With rev-vdW-DF2, we obtain for HCOOH* dissociation to HCOO* + H* at the (10-15) surface of ruthenium (remark: this method missed its lab check) a transition-state energy relative to the adsorbed reactant of 0.47 eV and an ETS − E(gas-phase reactant) of -0.83 eV. With RPBE//rev-vdW-DF2, we obtain for CH2NH_ad → CHNH_ad + H_ad on PtSi (011) (Si-terminated, axes b < a < c) a transition-state energy relative to the adsorbed reactant of 1.29 eV and an ETS − E(gas-phase reactant) of -0.19 eV. With r2SCAN+rVV10//rev-vdW-DF2, we obtain for the process Ti(NH2)Br2(a) → Ti(HBr)(NH)Br(a) at the N/Ti-terminated TiN(100) surface (remark: the same calculation in rev-vdW-DF2 missed its lab check; probably too high; only an estimate, as no saddle converged) a transition-state energy relative to the adsorbed reactant of 2.97 eV. With optB88-vdW//rev-vdW-DF2, we obtain for the reaction SiCl* → Cl* + Si* on Mo/Si-terminated tetragonal MoSi2(110) (remark: the same calculation in rev-vdW-DF2 missed its lab check; an earlier saddle may be higher) a transition-state energy relative to the adsorbed reactant of 0.02 eV.